Computed values

r²SCAN run on zinc-blende CdSe (space group F-43m) finished: lattice constant a = 6.134 Å; vs observed: a = 6.08 Å (zincblende, 300 K)
GGA-PBEsol run on Cu1 Ni1 O2(100) slab (space group C2/m, no. 12), 9.7 Å thick finished: work function = 4.83 eV
r²SCAN run on Cu1 Ta2 W1(110) slab (space group P4/mmm, no. 123), 9.2 Å thick finished: surface energy = 2.63 J/m²
r²SCAN run on Bi1 Cu2 Sb1 Sr2 (space group C2/m, no. 12) finished: formation energy = -0.74 eV per atom